Calculated properties

At the r2SCAN level, intermetallic TiAlMo5 in Fmm2 shows a longest Mo–X distance (X = first-shell neighbor) of 2.744 Å.

At the CAM-B3LYP level, the calcium iron bismuth oxide CaFeBi2O6 in R3 shows a magnetic moment of 0.20 Bohr magnetons per atom.